{"compound": "PdFeOTe", "space_group": "P4/nmm", "system": "(101) surface, 7.0 Å film", "method": "DFT (PBEsol)", "surface energy γ [J/m2]": 0.85}
{"compound": "MgNb2S4(100) slab", "space_group": "#58", "system": "5.7 Å thin film", "method": "DFT (PBEsol)", "surface energy γ [J/m2]": 1.29}
{"compound": "AgCu3(110) slab", "space_group": "#74", "system": "7.9 Å thin film", "method": "SevenNet-0 (machine-learned potential)", "surface energy γ [J/m2]": 1.29}
{"compound": "Ca2Mg5Y(100) slab", "space_group": "#139", "system": "13.3 Å thin film", "method": "r2SCAN meta-GGA", "surface energy γ [J/m2]": 0.74}